We ran r2SCAN+rVV10 with HSE06 band edges on a film of Rh2P (100) on BaSrTi2O6 (110) [perovskite (100)] (remark: this method failed a lab check: a barrier's change between two metals on one substrate) and found that its n-type Schottky barrier is 0.85 eV and its p-type Schottky barrier is 2.46 eV. We ran r2SCAN+rVV10 with HSE06 band edges on a film of Hf (0001) on HgCdTe2 (001) [zincblende (100)] (remark: this method failed a lab check: a barrier's change between two metals on one substrate) and found that its n-type Schottky barrier is -0.38 eV and its p-type Schottky barrier is 0.81 eV. When a film of Ir4Si5 (001) on Sb2S3 (100) is calculated with r2SCAN+rVV10 with HSE06 band edges (remark: this method failed a lab check: a barrier's change between two metals on one substrate), the n-type Schottky barrier is 1.08 eV and the p-type Schottky barrier is 0.70 eV. When the Pt (001)/Pb-terminated PbTiO3 (100) interface is calculated with r2SCAN+rVV10 with HSE06 band edges, the n-type Schottky barrier is 1.65 eV. When a MgB2 contact on ZnO (000-1) is calculated with r2SCAN with HSE06 band edges (remark: this method failed its lab check), the n-type Schottky barrier is -0.22 eV and the p-type Schottky barrier is 2.72 eV. When 1T-TaSe2/1L SnSe2 is calculated with r2SCAN+rVV10 with HSE06 band edges (remark: this method failed a lab check: a barrier's change between two contacts, against spectra), the n-type Schottky barrier is 0.22 eV and the p-type Schottky barrier is 1.215 eV. When the Co (0001)/YOF (0001) interface is calculated with r2SCAN+rVV10 with HSE06 band edges, the n-type Schottky barrier is 3.08 eV. When a film of TaSi2 (10-11) on Si2N2O (110) is calculated with r2SCAN+rVV10 with HSE06 band edges (remark: this method failed a lab check: a barrier's change between two metals on one substrate), the n-type Schottky barrier is 3.80 eV and the p-type Schottky barrier is 2.85 eV. When Rh (110)/1L InSe is calculated with r2SCAN+rVV10 with HSE06 band edges (remark: the sheet didn't stay whole; this method failed a lab check: a barrier's change between two contacts, against spectra), the n-type Schottky barrier is 0.783 eV and the p-type Schottky barrier is 1.629 eV. We ran r2SCAN with HSE06 band edges on a V3Pt contact on ZnO (10-10) (remark: this method failed its lab check) and found that its n-type Schottky barrier is 0.01 eV and its p-type Schottky barrier is 2.49 eV. When LaGa2 on InAlP2(110) is calculated with r2SCAN with HSE06 band edges (remark: this method failed its lab check), the n-type Schottky barrier is 0.95 eV and the p-type Schottky barrier is 1.29 eV. We ran r2SCAN+rVV10 with HSE06 band edges on a film of tetragonal YSi2 (001) on AlSb (100) (remark: this method failed a lab check: a barrier's change between two metals on one substrate) and found that its n-type Schottky barrier is 1.09 eV and its p-type Schottky barrier is 0.46 eV. When a CoSi2 contact on InP (001) is calculated with r2SCAN with HSE06 band edges (remark: this method failed a lab check: a barrier's change between two contacts on one III–V crystal; this method failed a lab check: a barrier's change between two nitrides or other such compounds on Si or Ge), the n-type Schottky barrier is 0.38 eV and the p-type Schottky barrier is 0.96 eV. When an IrSi contact on Si (001), with segregated H is calculated with r2SCAN with HSE06 band edges (remark: this method failed its lab check), the n-type Schottky barrier is 0.64 eV and the p-type Schottky barrier is 0.48 eV. When a LuO1.09N0.27/4H-SiC stack is calculated with r2SCAN with hybrid band edges (remark: a learned potential made the glass; this method failed a lab check: barrier for electrons), the conduction-edge offset (LuO1.09N0.27 relative to 4H-SiC) is -0.336 eV. We ran r2SCAN+rVV10 with HSE06 band edges on I4/mmm In(101) on Cm InGa3N4(010) [wurtzite (11-20)] (remark: this method failed a lab check: a barrier's change between two metals on one substrate) and found that its n-type Schottky barrier is 0.40 eV and its p-type Schottky barrier is 1.78 eV.